Computed values

Within r²SCAN-D4//ωB97X-D3(BJ), the gas-phase silylation TaBr5 + SiHCl3 → Ta(SiCl3)Br4 + HBr (remark: not checked against measurements) is found to have an enthalpy change of the reaction at 298 K of 121.8 kJ/mol.